Calculated properties

## amorphous InGaZnO_x (In/Ga/Zn molar ratio 5/1/3), O atom (bonded to 1 In, 1 Ga and 2 Zn; 3.21 Å from the defect) at an O vacancy (charge 0; the missing O was bonded to 2 In and 2 Zn; nearest metals Zn at 1.6 Å, Zn at 1.7 Å, In at 2.0 Å, In at 2.3 Å and Ga at 3.3 Å)
r2SCAN results
remark: such values missed their lab check; a learned potential made the glass; the structure isn't a minimum in HSE06
¹⁷O quadrupolar coupling constant C_Q: -2.85 MHz
electric-field-gradient (EFG) asymmetry η: 0.43

## a-GaZnO (Ga:Zn = 1:5), O atom (bonded to 3 Zn; 3.52 Å from the defect) at an O vacancy holding two H (charge +2; as one H on metal and a hydroxyl; the missing O was bonded to 4 Zn; nearest metals Zn at 1.9 Å, Zn at 1.9 Å, Zn at 2.3 Å, Zn at 2.9 Å and Zn at 3.1 Å)
HSE06 on r²SCAN geometries results
remark: such values missed their lab check; a learned potential made the glass
¹⁷O quadrupolar coupling constant C_Q: 4.43 MHz

## a-GaZnO (Ga:Zn = 5:1), O atom (neighbours Ga at 1.82 Å (which has 4 O), Ga at 1.91 Å (5 O), Ga at 1.95 Å (5 O); 3.56 Å from the defect) at an O vacancy holding one H (charge -1; as H on metal; the missing O was bonded to 3 Ga; nearest metals Ga at 1.8 Å, Ga at 1.8 Å, Ga at 2.5 Å, Ga at 3.4 Å and Ga at 3.7 Å)
LAK on r²SCAN geometries results
remark: such values missed their lab check; a learned potential made the glass; metals trap two of the electrons
¹⁷O quadrupolar coupling constant C_Q: 4.78 MHz
electric-field-gradient (EFG) asymmetry η: 0.43

## amorphous InGaZnO_x (In/Ga/Zn molar ratio 3/2/1), O atom (bonded to 2 In, 1 Ga and 1 Zn at 1.89 to 2.21 Å), sample 7, generated by quenching, no defect introduced
LAK on r²SCAN geometries results
remark: such values missed their lab check; a learned potential made the glass
¹⁷O quadrupolar coupling constant C_Q: -1.95 MHz

## amorphous In-Zn oxide (In:Zn = 1:2), O atom (bonded to 2 In and 2 Zn; 3.36 Å from the defect) at interstitial H (charge +1; as a hydroxyl; nearest metals Zn at 2.5 Å, Zn at 2.5 Å, Zn at 2.7 Å, Zn at 2.7 Å and In at 2.8 Å)
r2SCAN results
remark: such values missed their lab check; a learned potential made the glass
¹⁷O quadrupolar coupling constant C_Q: 3.46 MHz
electric-field-gradient (EFG) asymmetry η: 0.40

## a-InGaO (In:Ga = 1:5), O atom (bonded to 1 In and 3 Ga; 3.63 Å from the defect) at interstitial H (charge -1; as a hydroxyl; nearest metals Ga at 2.3 Å, Ga at 2.6 Å, In at 2.7 Å, Ga at 2.8 Å and Ga at 3.1 Å)
LAK on r²SCAN geometries results
remark: such values missed their lab check; a learned potential made the glass; metals trap two of the electrons, and in HSE06 such forms are almost never as stable as charge +1
¹⁷O quadrupolar coupling constant C_Q: 2.96 MHz

## a-InGaO (In:Ga = 1:2), O atom (bonded to 3 Ga at 1.85 to 1.96 Å), sample 8, generated by quenching, no defect introduced
LAK on r²SCAN geometries results
remark: such values missed their lab check; a learned potential made the glass
¹⁷O quadrupolar coupling constant C_Q: 5.00 MHz

## amorphous In-Ga oxide (In:Ga = 2:1), O atom (bonded to 3 In and 1 Ga; 2.85 Å from the defect) at an O vacancy holding one H (charge +1; as H on metal; the missing O was bonded to 2 In and 2 Ga; nearest metals Ga at 1.8 Å, In at 2.2 Å, Ga at 2.3 Å, In at 2.4 Å and Ga at 3.4 Å)
HSE06 on r²SCAN geometries results
remark: such values missed their lab check; a learned potential made the glass; the structure isn't a minimum in HSE06
¹⁷O quadrupolar coupling constant C_Q: -2.74 MHz

## amorphous In-Ga-Zn oxide (In:Ga:Zn = 2:3:1), O atom (bonded to 2 In and 1 Ga; 3.96 Å from the defect) at an O vacancy holding one H (charge +1; as H on metal; the missing O was bonded to 1 In and 2 Ga; nearest metals Ga at 1.8 Å, In at 1.9 Å, Ga at 2.8 Å, Ga at 3.3 Å and Ga at 3.4 Å)
HSE06 on r²SCAN geometries results
remark: such values missed their lab check; a learned potential made the glass
¹⁷O quadrupolar coupling constant C_Q: 5.34 MHz

## a-InZnO (In:Zn = 5:1), O atom (bonded to 3 In; 3.01 Å from the defect) at an O vacancy with one H 3.7 Å away (charge -1; as H on metal; the missing O was bonded to 3 In; the metals nearest to the vacant site are In at 1.9 Å, In at 2.0 Å, In at 2.4 Å, In at 2.7 Å and Zn at 4.0 Å)
r2SCAN results
remark: such values missed their lab check; a learned potential made the glass; the structure isn't a minimum in HSE06; it may ionize in a larger cell; metals trap two of the electrons, and in HSE06 such forms are almost never as stable as charge +1
¹⁷O quadrupolar coupling constant C_Q: 4.29 MHz
electric-field-gradient (EFG) asymmetry η: 0.22

## amorphous Ga-Zn oxide (Ga:Zn = 2:1), O atom (bonded to 2 Ga and 1 Zn; 3.47 Å from the defect) at an O vacancy holding one H (charge +1; as H on metal; the missing O was bonded to 2 Ga and 1 Zn; nearest metals Zn at 1.7 Å, Ga at 1.8 Å, Ga at 3.1 Å, Ga at 3.3 Å and Ga at 3.3 Å)
LAK on r²SCAN geometries results
remark: such values missed their lab check; a learned potential made the glass
¹⁷O quadrupolar coupling constant C_Q: 4.79 MHz

## amorphous InGaZnO_x (In/Ga/Zn molar ratio 1/4/1), O atom (bonded to 2 Ga and 1 Zn; 2.84 Å from the defect) at an O vacancy (charge 0; the missing O was bonded to 3 Ga; nearest metals Ga at 1.5 Å, Ga at 1.7 Å, Ga at 2.5 Å, Ga at 3.3 Å and Ga at 3.5 Å)
r2SCAN results
remark: such values missed their lab check; a learned potential made the glass
¹⁷O quadrupolar coupling constant C_Q: 4.33 MHz
electric-field-gradient (EFG) asymmetry η: 0.83

## a-InGaO (In:Ga = 3:1), O atom (bonded to 3 In; 2.67 Å from the defect) at interstitial H (charge +1; as a hydroxyl; nearest metals In at 2.6 Å, Ga at 2.6 Å, Ga at 2.7 Å, In at 2.9 Å and In at 2.9 Å)
HSE06 on r²SCAN geometries results
remark: such values missed their lab check; a learned potential made the glass
¹⁷O quadrupolar coupling constant C_Q: 1.80 MHz

## amorphous In-Zn oxide (In:Zn = 2:1), O atom (bonded to 3 In; to 3 In and 1 Zn without the defect; 2.67 Å from the defect) at an O vacancy holding two H (charge 0; as two H on metals; the missing O was bonded to 4 In; nearest metals In at 2.1 Å, In at 2.3 Å, In at 2.4 Å, In at 2.8 Å and Zn at 3.7 Å)
LAK on r²SCAN geometries results
remark: such values missed their lab check; a learned potential made the glass
¹⁷O quadrupolar coupling constant C_Q: 4.48 MHz

## amorphous In-Ga-Zn oxide (In:Ga:Zn = 1:2:1), O atom (bonded to 1 Ga and 2 Zn at 1.82 to 1.96 Å), defect-free, quenched sample 6
r²SCAN with semicore states results
remark: such values missed their lab check; a learned potential made the glass
¹⁷O quadrupolar coupling constant C_Q: 4.49 MHz

## amorphous InGaZnO_x (In/Ga/Zn molar ratio 2/1/3), O atom (bonded to 1 In, 1 Ga and 2 Zn at 1.94 to 2.14 Å), sample 6, generated by quenching, no defect introduced
LAK on r²SCAN geometries results
remark: such values missed their lab check; a learned potential made the glass; the sign means little, as η is near 1
¹⁷O quadrupolar coupling constant C_Q: 3.78 MHz